First-principles data

With r2SCAN + Boltzmann transport with a constant mean free path, we obtain for Cs2Cu5Se4 (Cmcm) (r2SCAN structure, axes a < c < b) (remark: this method missed its lab check; a component's sign depends on the scattering that is assumed; so anisotropic that a polycrystal's value can lie far from the mean; numerically unsure, as it hardly conducts in one direction) an ordinary Hall coefficient R0 at 295 K in a weak field parallel to a (negative for electron-like carriers) of 110 ×10⁻¹⁰ m³/C, a weak-field ordinary Hall coefficient at 295 K with the magnetic field along the b axis of 13.3 ×10⁻¹⁰ m³/C, a weak-field ordinary Hall constant at 295 K for a c-axis field (positive if hole-like) of 9.06 ×10⁻¹⁰ m³/C and an ordinary RH at 295 K (low-field limit, directional average, negative if electron-like) of 44.0 ×10⁻¹⁰ m³/C.

With r2SCAN meta-GGA, we obtain for platinum at a substitutional site in diamond cubic elemental silicon (neutral) (remark: rough, as its electronic state depends on the k-points) a shortest Pt–Si distance around Pt (×3) of 2.33 Å and an interatomic distance r(Pt–Si) to the 4th closest Si atom of 2.34 Å.

With r2SCAN-D4//ωB97X-D3(BJ), we obtain for gaseous Ni(NMe2)2 (name: bis(dimethylamido)nickel) (remark: the singlet is spin-contaminated, so the true gap may differ much; a ground state's spin is unsure) a singlet energy relative to the triplet (without ZPE) of -0.10 eV.

With DFT (PBEsol), we obtain for a supported Ti_6 cluster on bare c-TaN(100) with a distorted substrate (lowest heaped or upright form) (remark: a soft, vacancy-free slab, unlike the real crystal) a smallest Ti-Ti separation within the cluster of 2.38 Å, a minimum distance to surface N atoms of 1.92 Å, a sum of the Bader charges of the cluster atoms of 2.92 e, a net spin magnetisation of the cluster by Hirshfeld partitioning of 0.8 Bohr magnetons and a cluster–support adhesion energy, E_adh (gas-phase cluster fixed in the adsorbed geometry as reference, positive for binding) of 17.66 eV.

Calculations on substitutional calcium on the aluminum site in wurtzite aluminium nitride (P6_3mc) (net spin 2 μB at charge +1 and 1 μB at charge 0) with DD-r2SCAN (remark: such values missed their lab check) yield a relaxation energy in charge state +1, from the equilibrium geometry of charge state 0 of 0.82 eV, a Huang–Rhys factor in charge state +1, starting from the geometry of charge state 0 of 14, a ħω_eff, charge state q = +1, along the +1/0 configuration coordinate of 49 meV, a relaxation energy in charge state 0, from the equilibrium geometry of charge state +1 of 0.86 eV, a Huang–Rhys factor in charge state 0, starting from the geometry of charge state +1 of 14 and a ħω_eff, charge state q = 0, along the +1/0 configuration coordinate of 53 meV.

With transition-state theory on r2SCAN+rVV10, we obtain for (cyclopentadienyl)tris(dimethylamido)hafnium adsorbed on a full inhibitor layer of butyl(dimethylamino)dimethylsilane (bound by SiMe2(nBu)(NMe2) → SiC8H20N* + ½ H2; 2.0 per nm²), less one molecule per cell, on W (110), bare (1.48 nm² cell) (remark: not checked against measurements; it binds more strongly between the inhibitors; rates may be too high at low temperature; with estimated vibrations) an Arrhenius Ea for molecular desorption at 250 °C of 0.86 eV, a log10 of the desorption prefactor of the molecularly adsorbed species in s⁻¹ at 250 °C of 19.1, a log10 of the first-order rate constant for molecular desorption in s⁻¹ at 150 °C of 8.8, a log10 of the first-order rate constant for molecular desorption in s⁻¹ at 250 °C of 10.8 and a log10 of the first-order rate constant for molecular desorption in s⁻¹ at 350 °C of 12.1.

Calculations on substitutional antimony on the aluminum site in B3 aluminum monophosphide (charge +2, no free-carrier scattering, 1e20 defects/cm³) with r2SCAN + T-matrix and Boltzmann transport (remark: this method missed its lab check on dopants that give free carriers; the defect's scattering is probably a little low) yield an average inverse relaxation time for phonon-defect scattering at 1 THz of 0.53 ns⁻¹, an average inverse relaxation time for phonon-defect scattering at 1.5 THz of 4.0 ns⁻¹, an average inverse relaxation time for phonon-defect scattering at 2 THz of 25 ns⁻¹, an average inverse relaxation time for phonon-defect scattering at 3 THz of 230 ns⁻¹, an average inverse relaxation time for phonon-defect scattering at 4 THz of 96 ns⁻¹ and an average inverse relaxation time for phonon-defect scattering at 6 THz of 64 ns⁻¹.

With transition-state theory on HSE06-D3(BJ)//r2SCAN+rVV10, we obtain for trichloro(cyclopentadienyl)hafnium adsorbed on a full inhibitor layer of acetic acid (bound by AcOH + OH* → C2H3O2* + H2O; 3.4 per nm²) on amorphous SiO2 with 4.1 OH per nm² (1.45 nm² cell) (remark: not checked against measurements; one patch of a glass that a learned potential made; the slab has a lower form; with estimated vibrations) an Arrhenius Ea for molecular desorption at 250 °C of 0.94 eV, a log10 of the first-order rate constant for molecular desorption in s⁻¹ at 150 °C of 8.4, a log10 of the first-order rate constant for molecular desorption in s⁻¹ at 250 °C of 10.5 and a log10 of the first-order rate constant for molecular desorption in s⁻¹ at 350 °C of 11.9.